Crystal	Symmetry	Case	Functional	Remark	Surface energy γ [J m-2]
Rh11PdIn20Ga4Te4	Amm2	(010) surface	r²SCAN	-	0.99
(110)-oriented In23EuAs8Se23Br surface	Cm	-	r2SCAN+rVV10	-	0.58
(010)-oriented Ta3Ga3Pb2Ba4O18 surface	Imm2	-	r²SCAN	perhaps lowered by a distortion	1.08
(010)-oriented NiB surface	Cmcm	treated as non-magnetic	r²SCAN	-	1.96
(601)-oriented Bi2AgTe4 surface	C2/m	-	r2SCAN+rVV10	-	0.32
(120)-oriented SiN surface	Pnnm	-	r²SCAN	may be polar	2.06
(312)-oriented Cr2Si surface	I4/mcm	-	r²SCAN	-	1.74
(001)-oriented Cd2HgRb2Te4 surface	Ibam	-	r2SCAN+rVV10	may be polar	0.64
(111)-oriented Ir16ZnSr7O48 surface	Cm	-	r²SCAN	may be polar	0.84
(01-12)-oriented Mo3Li2Te4 surface	R3	-	r2SCAN+rVV10	may be polar	0.54
(131)-oriented VMg5O6 surface	C2/m	-	r2SCAN+U	-	1.14
TaNiB	Cmcm	(131) surface, no spin	r²SCAN	-	3.05
(010)-oriented ZnCdHg2S4 surface	P2	-	r²SCAN	-	0.19
(01-15)-oriented CdK6As2Se surface	R-3m	-	r2SCAN+rVV10	-	0.30
(331)-oriented ZnCo2W surface	Fm-3m	-	r²SCAN	-	2.89
VSi4C5	I-4	(132) surface	r²SCAN	may be polar	2.56
(211)-oriented Y2CaSe4 surface	I-42d	-	r2SCAN+rVV10	-	0.77
ScFe3Si2	P6/mmm	(10-10) surface	r²SCAN	-	2.17
(01-15)-oriented Al2F7 surface	R3m	-	r²SCAN	may be polar	0.95
(10-10)-oriented Be17Ta2 surface	R-3m	-	r²SCAN	-	2.76
(11-23)-oriented CdSHBr surface	P6_3mc	-	r2SCAN+rVV10	-	0.34
(010)-oriented orthorhombic CdCu2GeS4 surface	-	-	r²SCAN	-	0.24
(111)-oriented Co2Tl2O7 surface	Fd-3m	-	r²SCAN	-	0.92
(20-1)-oriented InHg2AgS4 surface	Cm	-	r2SCAN+rVV10	-	0.37